DFT results

- Ru/Ag(2 ML)/Pt(111) (single adatom, pseudomorphic film): transition-state theory on PBEsol (remark: not checked against measurements; the added element's arrangement is assumed; only a scale, as the barrier is under 3 kT) hop frequency per pathway in the easiest direction at 25 °C 3.9e+11 s⁻¹, hop frequency per pathway in the easiest direction at 100 °C 5.1e+11 s⁻¹, hop frequency per pathway in the easiest direction at 250 °C 6.9e+11 s⁻¹, hop frequency per pathway in the easiest direction at 400 °C 8.2e+11 s⁻¹
- lone cobalt adatom on a pseudomorphic Cu monolayer film on Ir(111): RPBE (remark: the same calculation in r2SCAN+rVV10 missed its lab check on metal adatoms; the added element's arrangement is assumed) E_ads (vs. isolated atom, negative = bound) -2.635 eV
- the reaction H2O2* → 2 OH* on Mo(110) precovered with 4.5 N(CH3)2 per nm², 1.12 nm² cell: RPBE//rev-vdW-DF2 (remark: the layer rearranges into a higher form than its reference, and a lower one may exist; any barrier to entering the layer is left out; only an estimate, as no saddle converged) E_TS relative to the gas-phase reactant 0.36 eV
- Ba substituting for Pb at the head-to-tail 90° (101) domain wall in tetragonal PbTiO₃, q = 0, defect site (0, 0, 0) in the nonpolar parent cell, 89 Å² of wall per defect: PBEsol on r²SCAN+rVV10 geometries (remark: not checked against measurements; a lower bound) overall barrier to wall passage through the defect, lower-barrier direction 0.114 eV, overall barrier to wall passage through the defect, higher-barrier direction 0.115 eV, barrier to domain-wall motion in the defect-free reference, same wall area 0.047 eV
- reaction SiH* → H* + Si* on Si-terminated Mo3Si(110) precovered with 5.9 O per nm², simulation cell of 1.35 nm² in the surface plane: RPBE//rev-vdW-DF2 (remark: the layer rearranges into a higher form than its reference, and a lower one may exist) intrinsic activation energy of the surface step, from the adsorbed reactant 0.59 eV, reverse activation energy relative to the separately adsorbed products 0.38 eV, transition-state destabilisation relative to the clean surface, both energies referenced to the gas (positive = less stable) 0.43 eV
- amorphous indium zinc oxide with an atomic In:Zn ratio of 1:1, O atom (bonded to 2 In and 2 Zn; 2.76 Å from the defect) at an O vacancy with one H 3.6 Å away (charge -1; as H on metal; the missing O was bonded to 1 In and 3 Zn; the metals nearest to the vacant site are In at 2.0 Å, Zn at 2.1 Å, In at 2.4 Å, In at 2.6 Å and Zn at 3.1 Å): DFT-r2SCAN (remark: such values missed their lab check; a learned potential made the glass; it may ionize in a larger cell; metals trap two of the electrons, and in HSE06 such forms are almost never as stable as charge +1) NQCC C_Q for ¹⁷O 3.21 MHz, EFG asymmetry parameter η 0.39
- amorphous mixed oxide of indium, gallium and zinc in the atomic proportions 5:1:6, O atom (bonded to 3 In and 2 Zn; to 3 In and 1 Zn without the defect; 2.42 Å from the defect) at an O vacancy with one H 2.7 Å away (charge -1; as H on metal; the missing O was bonded to 1 In and 3 Zn; the metals nearest to the vacant site are Zn at 1.6 Å, Zn at 1.8 Å, In at 2.0 Å, Zn at 2.2 Å and Zn at 3.1 Å): DFT-r2SCAN (remark: such values missed their lab check; a learned potential made the glass; it may ionize in a larger cell; metals trap two of the electrons, and in HSE06 such forms are almost never as stable as charge +1) NQCC C_Q for ¹⁷O -1.66 MHz, EFG asymmetry parameter η 0.68
- cubic IrAl [Pm3̄m], vacancy-assisted antimony migration, substitutional on the Ir site, paired with V_Ir: DFT-r2SCAN (remark: not checked against measurements; the ideal crystal is unstable in this method; an upper bound; activation energies built on it missed their lab check) migration energy for three-dimensional diffusion 4.25 eV, highest saddle-point energy for solute jumps, relative to the most stable solute–vacancy pair 1.13 eV
- bare β-Ga₂O₃ (010) surface, Cl atom (in Cl3Zr; bonded to Zr, and to Ga of the surface; one of 2 alike) of reacted ZrCl4 (split into Cl3Zr (on Ga and O) and Cl (on Ga)), adsorbed at a surface density of 0.73 × 10¹⁴ per cm²: r²SCAN on r²SCAN+rVV10 geometries (remark: the surface is metastable, as it has a lower form; other products may be lower) Cl Bader charge (ground state) -0.61 e, QTAIM charge of Cl in the presence of the core hole, including the hole's charge 0.06 e, change in adsorbate Bader electron population from the ground state to the core-hole state (overestimates electron transfer) 0.29
- third transition state in the aqueous cleavage of the Si-C bond of SiF3-CH2NH2 (a cluster model of a low-k film, as made or after a plasma) by water, 3 further explicit waters, in pure water, associative path; at this point: Si-C breaks and H transfer: ωB97M-V/SMD//B3LYP-D4 WBI of the Si–C bond to the leaving group 0.23, net atomic charge of the silicon centre from intrinsic atomic orbitals 1.96 e, IAO charge on the leaving C -0.59 e
- reaction Cu(P(CH3)3)(acac)* → Cu(P(CH3)3)* + acac* on Al-terminated θ-CuAl2(001) precovered with 16.4 H per nm², 1.83 nm² cell, acac: acetylacetonate: optB88-vdW//rev-vdW-DF2 (remark: the same calculation in rev-vdW-DF2 missed its lab check on clean surfaces' barriers; the surface itself rearranges; the layer rearranges into a higher form than its reference, and a lower one may exist; may include a further rebuilding of the surface; the clean surface's value is doubtful; further bonds break past the saddle) transition-state destabilisation relative to the clean surface, both energies referenced to the gas (positive = less stable) 1.77 eV
- atomic H coadsorbed with a pre-existing N adlayer (5.4 atoms nm⁻²) on Si-terminated CoSi₂(111), simulation cell of 1.12 nm² in the surface plane: r²SCAN+rVV10//rev-vdW-DF2 (remark: the same calculation in rev-vdW-DF2 missed its lab check on clean surfaces; the surface itself rearranges; the layer rearranges into a lower form than its reference; may include a further rebuilding of the surface; the layer is metastable) formation energy w.r.t. H₂ gas -0.38 eV, E_ads − E_ads(clean surface), positive if weaker 0.12 eV